Calculations on Mg$_2$Ir$_2$Si$_3$ in C2/m with r2SCAN meta-GGA yield an enthalpy of formation of -0.58 eV/atom.
Calculations on Rb2Nd(NO3)5·4H2O in Cc with r2SCAN meta-GGA yield an enthalpy of formation of -1.06 eV/atom.
With r2SCAN+rVV10, we obtain for Rb2CuCl7 in I4/mmm an enthalpy of formation of -1.25 eV/atom.
With r2SCAN meta-GGA, we obtain for Zr$_2$V$_3$Al in R$\bar{3}$m an enthalpy of formation of -0.14 eV/atom.
With r2SCAN+rVV10, we obtain for Ba$_2$CuAuAs$_2$ in P$\bar{6}$m2 an enthalpy of formation of -0.98 eV/atom.
Calculations on RhIrP$_6$ in C2/m with r2SCAN meta-GGA yield an enthalpy of formation of -0.71 eV/atom.
With r2SCAN meta-GGA, we obtain for ordered Ba$_{0.5}$Sr$_{1.5}$Au in C2/m an enthalpy of formation of -0.53 eV/atom.
With r2SCAN+rVV10, we obtain for Ca6As3P in P21/c an enthalpy of formation of -1.31 eV/atom.
Calculations on HfZrSnN in P$\bar{6}$m2 with r2SCAN meta-GGA yield an enthalpy of formation of -1.16 eV/atom.
Calculations on BaZnSi$_2$ in Pnma with r2SCAN meta-GGA yield an enthalpy of formation of -0.34 eV/atom.
With r2SCAN meta-GGA, we obtain for BaFeAl$_4$ in Pmma an enthalpy of formation of -0.21 eV/atom.
With r2SCAN meta-GGA, we obtain for YHf$_3$Ir$_2$ in Pmc2$_1$ an enthalpy of formation of -0.81 eV/atom.
Calculations on monoclinic Rb2Ni2US4 in C2/m, #12 with r2SCAN meta-GGA yield an enthalpy of formation of -1.26 eV/atom.
Calculations on InPF$_6$ in R$\bar{3}$m with r2SCAN meta-GGA yield an enthalpy of formation of -2.63 eV/atom.
Calculations on BaIr$_2$Sn$_2$ in I4/mmm with r2SCAN meta-GGA yield an enthalpy of formation of -0.42 eV/atom.
Calculations on Sr2Mg3Ag2 in C2/m with r2SCAN meta-GGA yield an enthalpy of formation of -0.21 eV/atom.